Computed values

HSE06 + Boltzmann transport with a constant mean free path gives Lu5Pt3 in P63/mcm (r2SCAN structure) (remark: the same calculation in r2SCAN missed its lab check) an effective carrier density derived from the magnitude of the averaged Hall coefficient at 295 K of 11.4 ×10²² cm⁻³ and a Hall mobility per nm of mean free path at 295 K of 0.308 cm2/V·s.

HSE06 on r2SCAN geometries (VASP) predicts that substitutional S on the P site at the (111) intrinsic stacking fault in GaP in F-43m, cubic (q = +1, with respect to the same defect in the bulk on the polar fault's low-energy side) (remark: not checked against measurements; uncertain by about 0.005 eV from the potential step across the fault) has a site energy E_site in hexagonal (ABA) stacking at a distance of 0.4 Å from the central plane of the fault in the anion-face direction of -0.011 eV and an E_seg (hexagonal stacking, 2.8 Å from the fault midplane toward the cation face) of -0.011 eV.

r2SCAN+rVV10 predicts that rocksalt-structured MgO (stress-free, space group Fm-3m) (remark: not checked against measurements) has a ⟨Mg–X⟩ bond length of 2.093 Å, a shortest Mg–X bond (X = any bonded atom) of 2.093 Å, an ECN of Mg of 6, a maximum Mg displacement from the ideal position of 0.00 Å and a maximum O displacement from the ideal position of 0.00 Å.

rev-vdW-DF2 predicts that Al-terminated RuAl(100) with one Ru atom 1.3 Å below the surface replaced by Br (remark: this method missed its lab check on pure metals; metastable, as the impurity lies over 1 eV lower away from the site) has a substitutional formation energy E_f (μ_Br from gaseous HBr minus 1/2 H2, μ_Ru from bulk solid Ru) of 3.95 eV and an energy of segregation from the corresponding site 4.3 Å deep to this site (negative if favorable) of 0.53 eV.